Task: estimate the LDA result for monoclinic P21/c Hf0.5Zr0.5O2 doped with 9.38% Ge on the cation sites (fully relaxed, single Zr15Hf14Ge3O64 SQS).
Answer: tr(ε^S)/3 (static, relative) 18.4, smallest principal value of ε_r^S (static) 15.6, intermediate principal static dielectric constant at constant strain 18.7 and largest eigenvalue of the static dielectric tensor at fixed strain 20.8

Task: estimate the LAK on r²SCAN geometries result for an H atom (neighbours Zn at 1.59 Å (which has 3 O), Zn at 1.68 Å (3 O); nearest O at 2.51 and 2.57 Å) at an O vacancy holding one H (charge 0; as H on metal; the missing O was bonded to 2 In and 2 Zn; nearest metals Zn at 1.7 Å, Zn at 1.7 Å, In at 2.7 Å, Ga at 3.0 Å and In at 3.2 Å) in melt-quenched amorphous InGaZnO4 (quench rate 270 K/ps) (remark: a learned potential made the glass; the structure isn't a minimum in HSE06; it may ionize in a larger cell; this form is never the stable one in HSE06).
Answer: local s spin magnetization inside the PAW sphere 0.002 electrons